First-principles data

[HSE06 on r2SCAN geometries] a-In-Zn-O (cation ratio In:Zn = 1:5), O atom (bonded to 1 In and 3 Zn; 3.10 Å from the defect) at an O vacancy holding one H (charge +1; as H on metal; the missing O was bonded to 1 In and 3 Zn; nearest metals Zn at 2.1 Å, Zn at 2.2 Å, Zn at 2.4 Å, In at 2.4 Å and Zn at 3.1 Å) (remark: such values missed their lab check; a learned potential made the glass): ¹⁷O NMR quadrupolar coupling parameter C_Q = -3.23 MHz
[r2SCAN+rVV10//rev-vdW-DF2] reaction Ru(cymene)(chd)* + O* → Ru(cyclo[CH2CHCHCHCHCH])(cymene)* + OH* on Ru(0001) precovered with 5.0 O per nm², 1.59 nm² cell, chd: 1,3-cyclohexadiene, cymene: p-cymene (remark: the same calculation in rev-vdW-DF2 missed its lab check on clean surfaces' barriers; the clean surface's cell may differ in width): change in apparent activation energy relative to the clean surface, both measured from the gas phase = 0.39 eV
[rev-vdW-DF2] reaction Ni(iPr-dad)2(g) + 10 CH3CH2OH(g) → Ni(s) + 10 CH2CHOH(g) + 4 HCN(g) + 12 CH4(g), iPr-dad: 1,4-diisopropyl-1,4-diazabutadiene (remark: this method missed its lab check, putting depositions too far uphill): reaction energy without zero-point or thermal corrections = 9.93 eV, Gibbs free energy change at 200 °C for gaseous reactants and products each at 1 bar = -2.67 eV, Gibbs free energy change at 300 °C for gaseous reactants and products each at 1 bar = -4.94 eV, Gibbs free energy change at 400 °C for gaseous reactants and products each at 1 bar = -7.20 eV
[PBEsol] (101) surface of α-cristobalite SiO2 with 4.9 Q³ silanols/nm², band of the Si-O stretch of OH bonded to Hf and Si (mixed with the motion of the slab's own bonds; one mode per cell) at the reacting site after the step B-O-H* + HfCl4 → B-O-HfCl3* + HCl (earlier: BCl3 binds at O-H and loses Cl as HCl, then H2O replaces the grafted group's Cl with OH, releasing HCl (twice)), simulation cell of 1.6 nm² (remark: not checked against measurements; the product may have lower forms): IIR per cell (E ⊥ surface) = 150 km/mol